Calculated properties

- YRhAu2 [I4/mmm, #139]: GGA-PBEsol density of states within about 0.4 eV of the Fermi level 0.443 states/eV per atom
- Co3Pd3Ni [R3m, #160]: r2SCAN meta-GGA formation energy 0.05 eV/atom
- PdAu3In3Sn3(11-20) slab [P3m1, #156], film thickness 4.4 Å: GGA-PBEsol density of states within about 0.2 eV of the Fermi level 0.597 states/eV per atom
- ordered GeS0.5Se0.5 [Pmc2_1, #26], 2D slab, layer number N = 1: rev-vdW-DF2 mean distance to the nearest neighbour 2.468 Å, height between the outermost atoms 2.504 Å, lattice constant a 3.831 Å, lattice constant b 4.283 Å
- LaRhGe2 [Cmcm, #63]: r²SCAN+D3(BJ)-ATM volume 20.5 Å³/atom
- BaIr4Si4(0 0 1) slab [I4/m, #87], film thickness 4.1 Å: HSE06 hybrid DFT (remark: doubtful: it includes the strain energy of another functional's geometry) surface energy 1.63 J/m2
- Zr6ZnSb2 [P-62m], (10-10) surface, 19.8 Å film: r²SCAN+SOC density of states within about 0.2 eV of the Fermi level 0.793 states/eV per atom
- MnCoGe [P-62m], (10-10) surface, 5.3 Å film: r2SCAN meta-GGA work function 4.33 eV
- CuNb2O6, (100) surface slab, slab thickness of about 11 Å, indexed in the ordered cell, O atoms nearest the surface replaced with S: GGA-PBEsol magnetic moment 0.03 μB/atom
- BaSn2Te3 [C2/c], (010) surface, 9.9 Å film: GGA-PBEsol calculated smallest direct gap 0.842 eV
- V5Mo [P-3m1, #164], Nb-for-vanadium substitution (Nb_V) (site 1 of 3), substituted fraction x = 1/30: r2SCAN meta-GGA substitution energy 0.31 eV
- RbHS(1 0 0) slab [Cmcm, #63], film thickness 12.2 Å: r2SCAN meta-GGA surface energy 0.20 J/m2
- Cu2InSn(0 0 1) slab [Pmmn, #59], film thickness 14.2 Å: GGA-PBEsol density of states within about 0.2 eV of the Fermi level 0.380 states/eV per atom
- Sc4Ru2PdGa(11-20) slab [R-3m, #166], film thickness 4.5 Å: GGA-PBEsol density of states within about 0.2 eV of the Fermi level 0.819 states/eV per atom
- ZnInSn [F-43m, #216]: r2SCAN meta-GGA volume 24.1 Å³/atom
- Ti5Te4 [I4/m], Cr substituting for Ti (12-fold site), 1 in 15: r²SCAN+rVV10 density of states within about 0.4 eV of the Fermi level 0.757 states/eV per atom
- TiS3 [P2_1/m, #11], Cr-for-S substitution (CrS) (site 3 of 3), substituted fraction x = 1/24: r2SCAN meta-GGA calculated widest gap near the Fermi level 0.371 eV, calculated gap between filled and empty levels 0.371 eV [experimental value: undoped TiS3 (P21/m): band gap = 1.3 eV]
- IrRhCuSi [F-43m, #216], neutral Ir vacancy (VIr), 32-atom supercell, elemental reference states: GGA-PBEsol formation energy 1.04 eV
- quadruple perovskite CaCu3Mn4O12, Fe-for-Mn substitution (FeMn), 25% Fe doping: r2SCAN meta-GGA (remark: doubtful) net spin moment of the cell 16 μB
- Ti3InN2 [P6_3/mmc, #194], neutral N vacancy (VN), 48-atom supercell, elemental reference states: r2SCAN meta-GGA formation energy 3.80 eV
- ordered Si2Se0.75S0.25 [Cm, #8]: r²SCAN+rVV10 density 3.046 g/cm³, mean distance to the nearest neighbour 2.278 Å, lattice constant a 7.800 Å, lattice constant b 7.141 Å, lattice constant c 9.858 Å, β of the conventional cell 101.4 °
- GeGaSbSe [P3m1, #156]: PET-OMAD-S+D3(BJ) (machine-learned potential) (remark: doubtful: it relaxed to a cell whose proportions differ from the given one's by over 8%; without LO-TO splitting) highest zone-center phonon 297 cm-1
- Nb4B2SnS [P-6m2], (11-20) surface, 4.9 Å film: GGA-PBEsol density of states within about 0.2 eV of the Fermi level 0.756 states/eV per atom
- Mg2LaAg [F-43m, #216], Y-for-La substitution (YLa), substituted fraction x = 1/8: r2SCAN meta-GGA density of states within about 0.4 eV of the Fermi level 0.586 states/eV per atom